First-principles data

When As2Te3 in C2/m, monoclinic is calculated with r²SCAN+D3(BJ) (remark: doubtful: a label or description may not fit the structure that was computed), the ΔHf is 0.01 eV atom⁻¹. Experiment gives As2Te3 (monoclinic, C2/m) a formation enthalpy of -37.7 kJ/mol, or -0.0781 eV/atom (298.15 K).
When MgHgSn2P4 in I-4 is calculated with r2SCAN meta-GGA, the ΔHf is -0.21 eV atom⁻¹.
We ran TM on Al2SnTe in I-42d and found that its ΔHf is 0.01 eV atom⁻¹.
When TiW2Se6 in P-6m2, hexagonal is calculated with LAK (remark: doubtful: it includes the strain energy of another functional's geometry), the ΔHf is -0.66 eV atom⁻¹.